First-principles data

Q: What does DD-PBE0 on HSE06 geometries give for Au on Si's site next to Se on Si's site in diamond cubic Si (Fd-3m) (charge +2, spin 1/2, about Cs symmetry, nucleus: Si with 4 Si at 2.35 to 2.36 Å, 3.76 Å from the atom with the most spin, mean of 2 alike) (remark: the isotropic part lacks core polarization)?
A: The isotropic ²⁹Si hyperfine coupling a is -15.0 MHz and the axial ²⁹Si hyperfine coupling b (A∥ = a + 2b) is -4.62 MHz.

Q: What does HSE06 give for an Au_Si center in 4H-SiC (No. 186) (4H polytype, charge -2, spin 1/2, on the hexagonal site of Si, about Cs symmetry, nucleus: Si with 4 C at 1.80 to 1.91 Å, 3.07 Å from the atom with the most spin, mean of 2 alike) (remark: the isotropic part lacks core polarization)?
A: The isotropic ²⁹Si hyperfine coupling a is -12.8 MHz and the axial ²⁹Si hyperfine coupling b (A∥ = a + 2b) is -0.62 MHz.